Crystal	Space group	Theory	Average electron effective mass [mₑ]
CsKTl2Br4	P2/m	r2SCAN+rVV10	0.48